## IrCl(CO)3 + H → Ir(CO)3 + HCl reaction with all species adsorbed on Al/Ir-terminated IrAl(110)
r²SCAN+rVV10//rev-vdW-DF2 results
remark: the same calculation in rev-vdW-DF2 missed its lab check; an earlier saddle may be higher
transition-state energy relative to the separately adsorbed reactants: 1.12 eV

## O in place of one Ti atom 2.2 Å below the TiN(100) surface, structural relaxation displaces oxygen from the site
BEEF-vdW on rescaled rev-vdW-DF2 geometries results
remark: the same calculation in rev-vdW-DF2 missed its lab check on pure metals; run without spin, though it may be magnetic
substitution energy of O for Ti (O referenced to gas-phase H2O minus H2, Ti to solid Ti): 5.01 eV

## a 3-atom Ti cluster on monolayer WS2, unreacted with the surface
rev-vdW-DF2 results
remark: the same calculation in r2SCAN+rVV10 missed its lab check; rests on an intact structure that is metastable against reacting with the surface
energy of the heaped or upright form less the flat-lying form: 2.95 eV

## PdMgLiSb in F-43m, r2SCAN-relaxed structure
LAK + Boltzmann transport with a constant relaxation time results
remark: the same calculation in r2SCAN missed its lab check on Hall coefficients for a constant mean free path; the lattice has imaginary phonons at 295 K in one or more functionals
ordinary low-field Hall coefficient RH at 295 K (negative for electrons): 32.8 ×10⁻¹⁰ m³/C

## boron nitride (BN) in F-43m, C_{N} center, energetically preferred configuration in each charge state
DFT-HSE06 results
remark: not checked against measurements
isotropic elastic dipole in charge state -1 with the Fermi level at the VBM (positive for lattice expansion): 5.4 eV

## unmodified Cu2O (111) surface, ordered monolayer of the phosphonic acid C11H25O3P (R-PO(OH)2 → RPO3H* + H*, R = undecyl, H* on a surface anion), grafting density 4.84 molecules/nm², 3 per simulation cell
optB88-vdW on rev-vdW-DF2 geometries results
remark: this kind of calculation missed its lab check; such changes were mostly too negative; a non-stoichiometric surface may be more stable; not every molecule is bonded to the surface; protons moved, so the layer isn't quite the equation's product; includes a rearrangement of the surface
ΔΦ (vacuum level shift, no band bending): -1.05 eV

## breaking of the Si-N bond of the SiN_x model cluster SiF3-N(SiH3)2 by the H3PO4/H3O⁺ pair in water, explicit solvation by 3 extra waters, 1 molar etchant in preassociated form, associative channel
B3LYP-D4/C-PCM results
remark: this method missed its lab check; ωB97M-V's Si-N barriers are far below those from measured etch rates
free-energy increase ΔG at 25 °C between the two states identified by ωB97M-V as setting the barrier: 31.4 kJ mol⁻¹

## α-quartz silica, Cr_{Si} center, charge -1, spin 3/2, about C2 symmetry, nucleus: Si with 4 O at 1.58 to 1.63 Å, 3.16 Å from the atom with the most spin, mean of 2 alike
PBEsol on HSE06 geometries results
remark: the isotropic part lacks core polarization
Si-29 contact hyperfine constant: -11.7 MHz
silicon-29 dipolar hyperfine coupling constant (A∥ − A_iso)/2: -0.94 MHz

## non-crystalline InGaZnO4, O vacancy (charge +1; the missing O was bonded to 2 In and 1 Zn; nearest metals In at 1.9 Å, In at 2.2 Å, Zn at 2.5 Å, Ga at 3.4 Å and Ga at 3.6 Å)
DFT-r2SCAN results
remark: not checked against measurements; a learned potential made the glass; this form is never the stable one in HSE06
root-mean-square width of the entire electron spin resonance spectrum arising from indium, gallium and hydrogen hyperfine interactions: 379.7 mT
root-mean-square width of the entire electron spin resonance spectrum arising from indium, gallium and hydrogen hyperfine interactions (neglecting the nucleus that broadens it most): 99.1 mT
fractional spin participation ratio in a supercell of approximately 170 atoms: 0.039

## the reaction Mo((CH3)3CN)2(N(CH3)2)2(g) + 2 SiCl4(g) + 5 H2(g) → MoSi2(s) + 2 CH3C(CH2)CH3(g) + 2 CH3NCH2(g) + 8 HCl(g) + 2 NH3(g)
rev-vdW-DF2 results
remark: this method missed its lab check, putting depositions too far uphill
electronic energy of reaction: 6.78 eV
thermodynamic driving force as ΔG of reaction at 200 °C, each gas at 1 bar: 1.95 eV
thermodynamic driving force as ΔG of reaction at 300 °C, each gas at 1 bar: 0.97 eV
thermodynamic driving force as ΔG of reaction at 400 °C, each gas at 1 bar: 0.00 eV

## substitutional Cl at the Al site of the Σ5 (210)[001] symmetric tilt grain boundary in CsCl-type RuAl, A = 1.19 nm² per solute
RPBE results
remark: not checked against measurements
solute-induced change in the work of separation per solute atom in the Rice-Wang model, lowest-energy site on either fracture surface (negative = embrittling): -3.65 eV

## a-HfO2 with OH coverage of 6.7 nm⁻², C atom (in C5H9O2; bonded to 4 C) of reacted tBuCOOH (split into C5H9O2 (on Hf) and H (on O)), 0.84 nm⁻² coverage
r²SCAN ΔSCF on r²SCAN+rVV10 geometries results
remark: its lab check passed, but had no case like this; one small patch, and a learned potential made the glass; other products may be lower
BE(C 1s) relative to E_vac of the surface prior to adsorption (single-line experimental calibration): 290.23 eV

## alpha-quartz GeO2 in P3121, Sb on Ge's site
r²SCAN with HSE06 band edges results
remark: this method missed its lab check on levels
ZPL position for hole capture by a center of charge -1: 3.82 eV
Franck–Condon relaxation energy on hole trapping by the -1 charge state: 2.09 eV
average phonon energy for hole capture in charge state -1: 30 meV
lower bound on the Huang–Rhys factor S for hole capture in charge state -1: 69.5
classical nonradiative hole-trapping barrier (defect charge -1 before capture): 0.36 eV
spectral width of the emission at room temperature (h⁺ capture, initial q = -1): 0.82 eV

## amorphous oxide with a metal composition of In:Ga:Zn = 1:1:2, H atom (neighbours Zn at 1.72 Å (which has 3 O), In at 2.02 Å (5 O); nearest O at 2.49 and 2.64 Å) at an O vacancy holding one H (charge -1; as H on metal; the missing O was bonded to 2 In and 2 Zn; nearest metals In at 1.7 Å, Zn at 1.9 Å, Zn at 2.0 Å, Zn at 2.6 Å and Zn at 3.3 Å)
HSE06 on r²SCAN geometries results
remark: such values missed their lab check, which had only other elements; a learned potential made the glass; it may ionize in a larger cell; metals trap two of the electrons, and in HSE06 such forms are almost never as stable as charge +1; includes a lasting rearrangement of the glass
²H quadrupolar coupling constant (C_Q): 0.059 MHz
ηQ: 0.14

## c-silicon, Sc_{i} center, charge +2, spin 1/2, about C3v symmetry, nucleus: Si with 4 Si at 2.35 Å, 5.97 Å from the atom with the most spin, mean of 3 alike
DD-PBE0 on HSE06 geometries results
remark: the isotropic part lacks core polarization
Si-29 contact hyperfine constant: -14.3 MHz
silicon-29 dipolar hyperfine coupling constant (A∥ − A_iso)/2: -0.61 MHz

## Si-C bond oxidation by H2SO5(aq) (low-k organosilicate, cluster model Si(OSiH3)3-CH3), 3 extra waters included explicitly, relative to the preassociated etchant at 1 M, multistep oxidation path
ωB97M-V/C-PCM//B3LYP-D4 results
remark: this method missed its lab check; the change with temperature is unreliable; probably too high, as this functional overestimates saddles with a long O-O bond
log10(k_Eyring/s⁻¹) per bond at 80 °C with 1 mol/L pre-associated etchant: -14.3
log10(k_Eyring/s⁻¹) per bond at 130 °C with 1 mol/L pre-associated etchant: -12.2

## CuAu-ordered AlGaAs2, C_{As} center, alloy with an ordered atomic arrangement
HSE06 + a hydrogenic model with r²SCAN's band mass results
remark: not checked against measurements
(0/-1) level relative to the valence band maximum: 0.04 eV
(0/-1) level's depth below the conduction band minimum: 1.81 eV

## amorphous indium gallium zinc oxide (In:Ga:Zn = 4:1:1 in atomic ratio) with interstitial hydrogen, q = -1, hydroxyl site: O coordinated by Zn (2.10 Å), In (2.25 Å), In (2.28 Å), next O 2.21 Å away from H
DFT-r2SCAN results
remark: a learned potential made the glass; this method's wavenumbers just missed their lab check
harmonic ν(O-H): 3624 cm^-1
R_O-H: 0.973 Å
net atomic charge of H from Bader analysis: 0.55 e

## atomic Ti adsorbed on Si-terminated C49-TiSi2(021) (axes a < c < b)
rev-vdW-DF2 results
nearest-neighbour Ti_ads–Si_surf distance: 2.47 Å
shortest bond between an Ti atom of the adsorbate and an Ti atom of the surface: 2.76 Å

## an isolated pair of neutral Pd and Os atoms, lowest electronic state found, relative to the separate atoms
scalar-relativistic CCSD(T) results
remark: not checked against measurements; lacks spin-orbit coupling, which matters here
interatomic potential energy U(r) at r = 2 Å: -0.302 eV
interatomic potential energy U(r) at r = 2.2 Å: -1.658 eV

## Ir(acac)(CO)2 adsorbed on Ir(111) precovered with 6.2 CH3 per nm², 1.61 nm² cell, acac: acetylacetonate
rev-vdW-DF2 results
remark: a rough estimate, and no saddle; the path's top lies elsewhere
energy for the molecule to squeeze through the adlayer, with the gas-phase molecule as zero: 0.15 eV

## clean GaN(10-10) with one In atom substituted at the nearest same-type surface site not bonded to the reaction site, reaction Ga(CH3)3(g) → Ga(CH3)2* + CH3* (dissociative adsorption; Ga(CH3)2 goes to the N atom and CH3 to the Ga atom) at two bonded surface atoms (bare Ga and bare N), surface cell area 1.32 nm²
r²SCAN+rVV10 results
Bader atomic charge Q(N) of the reacting atom in the transition-state structure: -1.65 e
Bader atomic charge Q(C) of the reacting atom in the transition-state structure: -0.45 e

## neutral Mn atom interacting with a neutral Hf atom in vacuum, zero of energy at infinitely separated atoms, lowest electronic state obtained
scalar-relativistic r²SCAN results
remark: not checked against measurements
interatomic potential energy U(r) at r = 0.3 Å: 9916.2 eV
interatomic potential energy U(r) at r = 0.35 Å: 6585.3 eV
interatomic potential energy U(r) at r = 0.4 Å: 4456.8 eV
interatomic potential energy U(r) at r = 0.45 Å: 3087.9 eV
interatomic potential energy U(r) at r = 0.5 Å: 2197.3 eV
interatomic potential energy U(r) at r = 0.6 Å: 1179.9 eV

## free-standing ZrO2 slab (parent phase: tetragonal P42/nmc, orientation: (110), cation layers: 6), both surfaces with 1 × (2 F in place of one O) per 26 Å² cell each, indexed to a 3.6 Å × 3.6 Å × 5.2 Å cell
one-shot HSE06 on r²SCAN+rVV10 orbitals and geometries results
remark: not checked against measurements; it may have no barrier to the lower form; only metastable; the k-mesh can miss a band edge
ionization potential (IP) at the face with the higher vacuum level: 8.99 eV
ionization energy of the surface with the lower vacuum level: 8.94 eV
electron affinity of the surface with the higher vacuum level: 3.38 eV
electron affinity of the surface with the lower vacuum level: 3.33 eV
computed energy gap (counting any surface states): 5.61 eV

## amorphous In-Ga-Zn oxide (In:Ga:Zn = 10:1:1), In atom (bonded to 5 O; 3.55 Å from the defect) at interstitial H (charge -1; as a hydroxyl; nearest metals Zn at 2.5 Å, In at 2.6 Å, In at 2.7 Å, In at 3.4 Å and In at 3.6 Å)
DFT-r2SCAN results
remark: not checked against measurements; a learned potential made the glass; it may ionize in a larger cell; metals trap two of the electrons, and in HSE06 such forms are almost never as stable as charge +1; includes a lasting rearrangement of the glass; without the cell's charged background, about 0.2 eV higher per unit of positive charge; with the core hole its sign may differ
initial-state In 1s binding energy relative to the average for indium in the defect-free film: 0.01 eV
ΔEB(In 1s, initial state) with respect to the same site in the defect-free cell: -0.06 eV

## dissociative electron ionisation of an isolated IrF(CO)3 molecule giving neutral Ir(CO)3, F⁺ and 2 outgoing electrons
PBE0-D3(BJ)//ωB97X-D3(BJ) results
remark: not checked against measurements
thermochemical onset at 0 K: 21.96 eV

## amorphous Al2O3 with 7.2 OH per nm², reaction Ru(PhEt)(Et-chd) → Ru(PhEt)* + Et-chd (Ru(PhEt)(Et-chd) = (1-ethyl-1,4-cyclohexadiene)(ethylbenzene)ruthenium), 1.11 nm² cell
rev-vdW-DF2//r²SCAN+rVV10 results
remark: not checked against measurements; one patch of a glass that a learned potential made; the slab has a lower form
E(separated products) − E(separated reactants): 1.84 eV

## cyclic adsorbate cyclo[C(CHCH2)CHCH(O)CHCHCH] on a Mo(111) slab
r²SCAN+rVV10//rev-vdW-DF2 results
remark: the same calculation in rev-vdW-DF2 missed its lab check
formation energy taking CH4(g), H2O(g) and H2(g) as reference states: 6.37 eV

## rock salt GaN with Lu on 50% of the cation sites, stress-free, one quasi-random Ga24Lu24N48 cell
r²SCAN+rVV10 results
average QTAIM atomic charge of Ga: 1.61 e
average QTAIM atomic charge of Lu: 1.97 e
average QTAIM atomic charge of N: -1.79 e

## hydroxylated rutile SnO2(110), with 4.7 terminal OH and 4.7 bridging OH per nm², after adsorbing 1.6 HF per nm², surface unit cell of 1.29 nm²
r²SCAN+rVV10 results
remark: sensitive to the slab's thickness
modification-induced vacuum level shift, measured against the potential deep inside the slab: -0.08 eV

## the reaction CH3O* → HCHO* + H* on Si-terminated NiSi2(111)
optB88-vdW//rev-vdW-DF2 results
remark: not checked against measurements
reaction energy with each species adsorbed separately: 0.69 eV

## gas-phase dissociation Nb(NtBu)(OH) → Nb(NtBu) + OH
PBE0-D3(BJ)//ωB97X-D3(BJ) results
remark: not checked against measurements; a ground state's spin is unsure
BDE(0 K): 4.64 eV